First-principles data

Task: estimate the LAK on r2SCAN geometries result for GaAs (F-43m) with Y on 6.25% of the Ga sites (1.4×10²¹ cm⁻³) (periodic array of neutral dopants, at the undoped r2SCAN lattice, no spin-orbit coupling) (remark: not checked against measurements).
Answer: average energy of the next-to-lowest Y d-derived level within the conduction band, referenced to the valence-band maximum 4.42 eV, second-lowest Y d resonant band minimum in the conduction band relative to the VBM 3.71 eV, maximum energy of the second-lowest Y d level within the conduction band above the VBM 4.96 eV, occupancy of the second-lowest-energy Y d-like state in the CB 0.0 % and Y-projected weight of the second-lowest Y d level within the conduction band 33 %